First-principles data

With HSE06 at r2SCAN's lattice, we obtain for a Si$_{\mathrm{Hf}}$-V$_{\mathrm{Hf}}$ pair in m-HfO$_2$ (charge -3, C1 symmetry) a ⟨d(Si–O)⟩ over 2 O neighbors of the defect Si of 1.580 Å. Calculations on the etch step (*O)3Si(OH) + HF(g) + NH3(g) → (*O)3SiF + H2O(g) + NH3(g) (HF replacing OH, with NH3 as the proton's relay) on a-SiO$_2$ slab carrying 1.4 free OH per nm² of surface (at the Si that starts bonded to O at 1.62, O at 1.63, O at 1.65 and O at 1.66 Å, whose 1.62 Å bond breaks, 1.45 nm² cell) with transition-state theory on HSE06-D3(BJ)//r2SCAN+rVV10 with a CCSD(T) cluster correction (remark: r2SCAN+rVV10 missed its lab check on barriers; a lower path may exist; one patch of a glass that a learned potential made; one site of one small amorphous model; the products lie above the transition state; the surface is metastable, as it has a lower form) yield a log₁₀ of the surface reaction rate constant k (s⁻¹) from the adsorbed state at 25 °C of 1.6, a log₁₀ of the surface reaction rate constant k (s⁻¹) from the adsorbed state at 250 °C of 6.7 and a log₁₀ of the surface reaction rate constant k (s⁻¹) from the adsorbed state at 600 °C of 9.5.